Calculated properties

graphite(0001), one impact of a neutral 14 eV Ar atom, incident at 60° from the normal, on a line that passes 1.80 Å from C at the top and 0.95 Å from C at the top, slab at 0 K; r2SCAN molecular dynamics (remark: one trajectory, not a mean); kinetic energy of all atoms neither sputtered nor reflected at the end of the run (191 fs) 2.52 eV; final ΔE_pot (t = 191 fs) 1.22 eV; final energy loss to the surrounding solid through damping after 191 fs 0.82 eV
bare W(100), one impact of a neutral 25 eV He atom, incident along the normal, on a line that passes 1.36 Å from W at the top and 1.23 Å from W 1.5 Å below the top, slab at 0 K; r2SCAN molecular dynamics (remark: the slab is thin for this impact; one trajectory, not a mean); kinetic energy of all atoms neither sputtered nor reflected at the end of the run (133 fs) 1.76 eV; final ΔE_pot (t = 133 fs) 1.05 eV; final energy loss to the surrounding solid through damping after 133 fs 0.49 eV
bare Pt(111), one impact of a neutral 6.8 eV Xe atom, incident at 45° from the normal, on a line that passes 1.31 Å from Pt at the top and 1.61 Å from Pt at the top, slab at 0 K; r2SCAN molecular dynamics (remark: one trajectory, not a mean); kinetic energy of all atoms neither sputtered nor reflected at the end of the run (422 fs) 0.99 eV; final ΔE_pot (t = 422 fs) 0.97 eV; final energy loss to the surrounding solid through damping after 422 fs 0.66 eV
adsorbate-free Cu(111), one impact of a neutral 25 eV Ar atom, arriving at 90° to the surface plane, directed at a point 0.1 Å from the highest copper atom, line of approach 0.10 Å from top Cu and 1.36 Å from Cu 2.1 Å down from the top, target at 0 K; r2SCAN molecular dynamics (remark: one trajectory, not a mean); kinetic energy of all atoms neither sputtered nor reflected at the end of the run (183 fs) 5.22 eV; final ΔE_pot (t = 183 fs) 10.86 eV; final energy loss to the surrounding solid through damping after 183 fs 5.45 eV
adsorbate-free Mo(110), one impact of a neutral 15 eV Ar atom, incident along the normal, aimed at a point 0.1 Å from the middle of the widest gap between the top atoms, on a line that passes 1.56 Å from Mo at the top and 1.72 Å from Mo at the top, slab at 0 K; r2SCAN molecular dynamics (remark: one trajectory, not a mean); kinetic energy of all atoms neither sputtered nor reflected at the end of the run (211 fs) 5.65 eV; final ΔE_pot (t = 211 fs) 5.11 eV; final energy loss to the surrounding solid through damping after 211 fs 1.23 eV
two-dimensional MoS2 monolayer, one impact of a neutral 25 eV Ar atom, incident along the normal, aimed at a point 0.1 Å from the middle of the widest gap between the top atoms, on a line that passes 1.73 Å from S at the top and 1.87 Å from S at the top, slab at 0 K; r2SCAN molecular dynamics (remark: one trajectory, not a mean); kinetic energy of all atoms neither sputtered nor reflected at the end of the run (600 fs) 7.13 eV; final ΔE_pot (t = 600 fs) 7.76 eV; final energy loss to the surrounding solid through damping after 600 fs 4.91 eV
fluorinated monoclinic HfO2(-111) surface with 18.3 F atoms per nm², one impact of a neutral 50 eV Ar atom, incident along the normal, on a line that passes 1.14 Å from F 1.0 Å above the top and 1.30 Å from Hf 0.5 Å below the top, slab at 0 K; r2SCAN molecular dynamics (remark: one trajectory, not a mean); kinetic energy of all atoms neither sputtered nor reflected at the end of the run (332 fs) 14.27 eV; final ΔE_pot (t = 332 fs) 20.44 eV; final energy loss to the surrounding solid through damping after 332 fs 15.99 eV
Cl/Si(100) at a coverage of 10.2 atoms/nm² (starting from the clean p(2×2) buckled-dimer surface), one impact of a neutral 25 eV Ar atom, incident along the normal, on a line that passes 1.55 Å from Cl 0.7 Å below the top and 1.81 Å from Cl 1.9 Å below the top, slab at 0 K; r2SCAN molecular dynamics (remark: one trajectory, not a mean); kinetic energy of all atoms neither sputtered nor reflected at the end of the run (506 fs) 5.21 eV; final ΔE_pot (t = 506 fs) 8.12 eV; final energy loss to the surrounding solid through damping after 506 fs 9.51 eV
rearranged form of amorphous SiO2 with F, one impact of a neutral 15 eV Ar atom, incident along the normal, aimed at a point 0.1 Å from the highest Si atom, on a line that passes 0.89 Å from F 0.8 Å above the top and 0.10 Å from Si 0.4 Å below the top, slab at 0 K; r2SCAN molecular dynamics (remark: the total energy wasn't well conserved; one trajectory, not a mean; a learned potential made the glass); kinetic energy of all atoms neither sputtered nor reflected at the end of the run (310 fs) 5.55 eV; final ΔE_pot (t = 310 fs) 5.24 eV; final energy loss to the surrounding solid through damping after 310 fs 2.95 eV